[r²SCAN] Y12MgCo5 (Immm): mean atomic volume = 25.3 A^3/atom
[r²SCAN] Fe3Ni4Ga (P4/mmm): enthalpy of formation = -0.16 eV per atom
[r²SCAN] CrNi14Ge (P4/mmm): elongation of the Wulff shape = 1, flatness of the Wulff construction = 1.03, ⟨γ⟩_Wulff = 2.115 J m-2, nanoparticle formation energy (size 5 nm) = 0.155 eV per atom, sphericity of the equilibrium crystal shape = 0.93
[HSE06] Th(NO3)2(OH)2·2H2O (C2/c): magnetic moment = 0.00 μB per atom
[r²SCAN] Sr2Ag3In (Cm): calculated density = 6.39 g/cm3, formation energy ΔE_cp relative to the most competing phases = 30 meV/atom, E_coh = 2.78 eV per atom, DOS(E_F) = 0.63 per eV per atom
[r²SCAN+rVV10] HgZnSn2Sb4 (I-4): elongation of the Wulff shape = 1.14, flatness of the Wulff construction = 1, ⟨γ⟩_Wulff = 0.57 J m-2, nanoparticle formation energy (size 5 nm) = 0.124 eV per atom, sphericity of the equilibrium crystal shape = 0.97
[r²SCAN] Ra5Si2N6 (P212121): shear modulus = 23 GPa, Young's modulus (Y) = 60 GPa
[RPBE] Ti2Ta2NbC5(10-110) surface (R3m), slab: large: RPBE-calculated hydrogen adsorption energy ΔE_H* = -0.19 eV, RPBE-calculated chlorine adsorption energy ΔE_Cl* = -1.23 eV, RPBE adsorption energy difference E_ads(H) − E_ads(Cl) = 1.04 eV